Crystal; Case; Theory; Remark; Result
amorphous indium-gallium oxide (1:2 In:Ga); "Ga atom (neighbours O at 1.84, 1.89 and 1.91 Å; H at 1.52 Å; nearest metal Ga at 2.68 Å; 1.52 Å from the defect) at an O vacancy holding one H (charge -1; as H on metal; the missing O was bonded to 2 In and 2 Ga; nearest metals In at 1.8 Å, Ga at 2.0 Å, In at 2.1 Å, Ga at 2.5 Å and Ga at 3.7 Å)"; LAK ΔSCF on r2SCAN geometries; "not checked against measurements; a learned potential made the glass; metals trap two of the electrons, and in HSE06 such forms are almost never as stable as charge +1; without the cell's charged background, about 0.2 eV higher per unit of positive charge"; ΔBE(Ga 2p) relative to the Ga mean in the defect-free film -0.13 eV
freestanding (0001)-oriented film of wurtzite GaN (P63mc, 7 cation layers thick); 2×2 cell, with 3 × (OH⁻ added on the positive face and H⁺ added on the negative face), doped with 1 Sc for Ga per 35 Å² cell, dopants in the outermost cation layer at the polarization's negative face; PBEsol on r2SCAN+rVV10 geometries; the same calculation in r2SCAN+rVV10 missed its lab check; segregation energy relative to the film centre, negative if favourable 0.062 eV per Sc
Hf-substituted 2H-WSe2 (P63/mmc, 4.17% of W replaced, N_Hf = 6.7×10²⁰ cm⁻³); bulk layered crystal, periodic array of neutral dopants, at the undoped r2SCAN+rVV10 lattice, no spin-orbit coupling; HSE06 on r2SCAN+rVV10 geometries; not checked against measurements; calculated band gap of the pristine host 1.497 eV
layered hexagonal GaN co-doped with 4.17 cat% Ca and 4.17 cat% Sn, held flat; stress-free, one quasi-random Ga44Ca2Sn2N48 cell; DFT-LDA; not checked against measurements; "unit-cell edge length a 3.324 angstrom; c-axis lattice constant 4.663 angstrom"